With DFT-HSE06, we obtain for a (110)-oriented surface of Ti-W-Cu compound Ti2WCu [P4/mmm, No. 123] (4.5 Å film) a D(E) averaged from about 0.2 eV below to about 0.2 eV above E_F of 0.641 states/eV per atom.
Calculations on the (001) surface of FeCo4Ni7 [P-1] (18.0 Å film) with DFT-HSE06 yield a D(E) averaged from about 0.2 eV below to about 0.2 eV above E_F of 0.207 states/eV per atom, a spin polarization around the Fermi energy of 16.35 % and a largest single-site spin moment (m_max) of 3.377 μ_B.
With DFT-PBEsol, we obtain for a thin film exposing the (110) face of Ti-Nb-V-Ir compound TiNbVIr (about 13 Å thick, with Ru for the outermost Ir) a D(E) averaged from about 0.2 eV below to about 0.2 eV above E_F of 0.892 states/eV per atom.
With GAM, we obtain for a (100)-oriented surface of Au-Ag compound AuAg8 [I4/mmm, No. 139] (17.2 Å film) a D(E) averaged from about 0.2 eV below to about 0.2 eV above E_F of 0.319 states/eV per atom.
Calculations on the (110) surface of Ta8Ru [I4/mmm] (13.8 Å film) with BEEF-vdW yield a D(E) averaged from about 0.2 eV below to about 0.2 eV above E_F of 1.029 states/eV per atom.
With DFT-r2SCAN, we obtain for a thin film exposing the (001) face of Ir-Rh compound IrRh2 (about 11 Å thick) a D(E) averaged from about 0.2 eV below to about 0.2 eV above E_F of 1.248 states/eV per atom.
With DFT-HSE06, we obtain for a (100)-oriented surface of titanium vanadium oxide (TiVO4) [Pmma, No. 51] (7.6 Å film) (remark: doubtful: the run may have ended in a false, metastable or unconverged electronic or spin state) a D(E) averaged from about 0.2 eV below to about 0.2 eV above E_F of 0.078 states/eV per atom and a largest single-site spin moment (m_max) of 1.207 μ_B.
With DFT-PBEsol, we obtain for the (0001) surface of Zn4Al3 [P63/m] (4.6 Å film) (remark: doubtful) a D(E) averaged from about 0.2 eV below to about 0.2 eV above E_F of 0.494 states/eV per atom.
Calculations on the Ru-Rh compound Ru4Rh5 [I4/mmm, No. 139] with optB88-vdW yield a D(E) averaged from about 0.2 eV below to about 0.2 eV above E_F of 0.942 states/eV per atom.
With DFT-PBEsol, we obtain for the (110) surface of MgLa2Al [P4/mmm] (10.7 Å film) (remark: doubtful: the cells may differ in a second way, such as a distortion that only some of them made, so their differences needn't come from the stated change) a D(E) averaged from about 0.2 eV below to about 0.2 eV above E_F of 1.180 states/eV per atom.
With DFT-r2SCAN, we obtain for a thin film exposing the (0001) face of iridium (about 13 Å thick) a D(E) averaged from about 0.2 eV below to about 0.2 eV above E_F of 1.190 states/eV per atom.
With DFT-HSE06, we obtain for yttrium gallium silicide (Y2GaSi2) [Immm, No. 71] a D(E) averaged from about 0.2 eV below to about 0.2 eV above E_F of 0.401 states/eV per atom.
With DFT-r2SCAN, we obtain for a (100)-oriented surface of lanthanum scandium rhodium silicide (LaScRhSi2) [I-4m2, No. 119] (8.3 Å film) a D(E) averaged from about 0.2 eV below to about 0.2 eV above E_F of 0.681 states/eV per atom.
With DFT-HSE06, we obtain for the (110) surface of Mg2PdAu8 [C2/m] (7.8 Å film) a D(E) averaged from about 0.2 eV below to about 0.2 eV above E_F of 0.248 states/eV per atom.
Calculations on a (100)-oriented surface of potassium sodium cadmium fluoride (K2NaCdF6) [I4/m, No. 87] (9.0 Å film) with r²SCAN+SOC (remark: doubtful: the average over energy may be far from the value at the Fermi level itself, and can even change the other way) yield a D(E) averaged from about 0.2 eV below to about 0.2 eV above E_F of 1.113 states/eV per atom.
With r²SCAN+SOC, we obtain for the Ba-Ag-In compound BaAg2In2 [P4/nmm, No. 129] a D(E) averaged from about 0.2 eV below to about 0.2 eV above E_F of 0.626 states/eV per atom.